Simulation summary

ordered Mg₀.₂Cd₀.₈Se(011̄20) in R3m, outermost layer MgCd₄Se₅, subsurface MgCd₄Se₅, from the bulk band edges; r2SCAN+rVV10; ionization energy: 6.00 eV
BaVN2 in Cmce, (041) surface, ending in Ba over half a plane of N and 2 N, from the bulk band edges; r2SCAN meta-GGA; ionization energy: 1.95 eV
LiHSeO₃(001) in P2₁2₁2₁, outermost layer O, subsurface Li, from the bulk band edges; r2SCAN meta-GGA; ionization energy: 6.90 eV
Pb₃SnTe₄(001) in P4/mmm, outermost layer PbTe, subsurface PbTe and SnTe, from the bulk band edges; r2SCAN+rVV10; ionization energy: 4.25 eV
CaRuO₄(001) in Pbcn, outermost layer O, subsurface O and CaRu, from the bulk band edges; HSE06 hybrid DFT; ionization energy: 7.40 eV
NaNd₂OsO₆(010) in P2₁/c, outermost layer O, subsurface O, from the bulk band edges; HSE06 hybrid DFT (remark: 4f levels left out); ionization energy: 5.92 eV
AgBF₄(100) in Pnma, outermost layer F, subsurface 2 F (out of 3 F), B, F (out of 3 F), Ag and F, from the bulk band edges; HSE06 hybrid DFT; ionization energy: 10.47 eV
AgInP2O7 in P21/c, (001) surface, ending in half a plane of In over Ag, O, 2 O, 2 O, O, O, P, P, P, P, O, O, 2 O, 2 O, O, Ag, 2 In and Ag, from the bulk band edges; HSE06 hybrid DFT; ionization energy: 8.74 eV
SrP₇(102̄) in P2₁/c, outermost layer Sr, subsurface P, from the bulk band edges; HSE06 hybrid DFT; ionization energy: 4.34 eV
BaSeO₄(210) in Pnma, outermost layer O, subsurface O and 2 O, from the bulk band edges; r2SCAN meta-GGA; ionization energy: 8.09 eV
In4AsP3 in P-43m, (100) surface, ending in half a plane of P over 2 In, from the bulk band edges; r2SCAN+rVV10; ionization energy: 5.39 eV
Cu₆SnWSe₈(110) in F4̄3m, outermost layer half a plane of Cu₄Se₄, subsurface Cu₂SnWSe₄, from the bulk band edges; r2SCAN meta-GGA; ionization energy: 4.92 eV
Ca2ZnSi2O7 in P-421m, (101) surface, ending in O (out of 3 O) over Ca, 2 O (out of 3 O) and Si, from the bulk band edges; HSE06 hybrid DFT; ionization energy: 7.44 eV
wurtz-stannite Cu₂MgSiSe₄(110), outermost layer MgSe, subsurface CuSe, from the bulk band edges; r2SCAN meta-GGA; ionization energy: 4.98 eV
BaYCuTe₃(001) in Cmcm, outermost layer half a plane of BaCuTe, subsurface Te, from the bulk band edges; HSE06 hybrid DFT; ionization energy: 4.69 eV
AgCu₂TaSe₄(001) in P4̄2m, outermost layer half a plane of Ag, subsurface 2 Se, from the bulk band edges; HSE06 hybrid DFT; ionization energy: 4.69 eV
chalcocyanite (CuSO₄), (010) slab, outermost layer half a plane of Cu, subsurface O, from the bulk band edges; r2SCAN meta-GGA; ionization energy: 7.70 eV
Ba2BiAlS5 in Pnma, (100) surface, ending in S over Bi, from the bulk band edges; r2SCAN+rVV10; ionization energy: 6.22 eV
tetragonal β-Bi₂O₃(110), outermost layer O, subsurface Bi, from the bulk band edges; r2SCAN meta-GGA; ionization energy: 5.50 eV
MgHgS2 in P3m1, (11-20) surface, ending in MgHgS2 over MgHgS2, from the bulk band edges; HSE06 hybrid DFT; ionization energy: 6.26 eV
La5Mo2O12 in P1, (010) surface, ending in O (out of 4 O) over LaMo2O4, from the bulk band edges; HSE06 hybrid DFT; ionization energy: 5.32 eV
ZnCoF₆(101̄1) in R3̄, outermost layer half a plane of Zn, subsurface F, from the bulk band edges; HSE06 hybrid DFT; ionization energy: 11.63 eV
layered perovskite La₂Ti₂O₇(100) in P2₁, outermost layer TiO₂, subsurface TiO, from the bulk band edges; HSE06 hybrid DFT; ionization energy: 6.87 eV
C₄H₇N₈NaO₃(001) in P1̄, outermost layer O, subsurface NaH, from the bulk band edges; r2SCAN+rVV10; ionization energy: 6.88 eV
K₄Ti₃S₁₄(101̄) in C2/c, outermost layer S, subsurface K, from the bulk band edges; r2SCAN meta-GGA; ionization energy: 4.80 eV
ZrF4 in P21/c, (001) surface, ending in F over F and Zr, from the bulk band edges; r2SCAN meta-GGA; ionization energy: 11.58 eV
Cu₂HgSiTe₂Se₂(010) in Fmm2, outermost layer half a plane of Cu, subsurface Te, from the bulk band edges; HSE06 hybrid DFT; ionization energy: 5.69 eV
Pd₂US₄(001) in I4₁/a, outermost layer half a plane of Pd, subsurface 2 S, from the bulk band edges; HSE06 hybrid DFT; ionization energy: 6.84 eV
Ba2LaAlSe5 in Cmc21, (010) surface, ending in Se over Se, from the bulk band edges; HSE06 hybrid DFT; ionization energy: 6.73 eV
RbH₂PO₃(100) in P2₁/c, outermost layer H, subsurface P, O, RbO and O, from the bulk band edges; HSE06 hybrid DFT; ionization energy: 7.81 eV
Li₂EuGeS₄(100) in I4̄2m, outermost layer 2 S, subsurface Li₂EuGe, from the bulk band edges; r2SCAN meta-GGA; ionization energy: 4.69 eV
KPrSiS₄(001) in P2₁, outermost layer K, subsurface S, from the bulk band edges; r2SCAN+rVV10 (remark: 4f levels left out); ionization energy: 4.60 eV